Calculated properties

## In atom occupying an Cu site in amorphous Cu$_{50}$Ta$_{50}$, mean over sites
r2SCAN results
remark: this method missed its lab check; a learned potential made the glass; only 1 site gave a value; sites were chosen for an easy hop of the host's atom
vacancy-mechanism activation energy referenced to Cu self-diffusion, ΔE$_m$ − E$_b$ with E$_b$ positive for attraction: -0.19 eV

## vanadium in place of an copper atom in amorphous Cu$_{50}$Zr$_{50}$, mean over sites
PBEsol on r2SCAN geometries results
remark: the same calculation in r2SCAN missed its lab check; a learned potential made the glass; only 1 site gave a value; sites were chosen for an easy hop of the host's atom
vacancy-mechanism activation energy referenced to Cu self-diffusion, ΔE$_m$ − E$_b$ with E$_b$ positive for attraction: -0.38 eV